Calculated properties

r2SCAN run on low-density a-InGaZnO4 (ρ = 5.53 g/cm³), O atom (bonded to 1 In and 3 Zn; 2.75 Å from the defect) at an O vacancy holding two H (charge +2; as one H on metal and a hydroxyl; the missing O was bonded to 1 In, 1 Ga and 1 Zn; nearest metals Zn at 1.9 Å, In at 2.1 Å, Ga at 2.7 Å, Zn at 3.4 Å and Zn at 3.4 Å) (remark: such values missed their lab check; a learned potential made the glass; the sign means little, as η is near 1) finished: ¹⁷O quadrupolar coupling constant C_Q = -1.53 MHz, electric field gradient asymmetry parameter = 0.95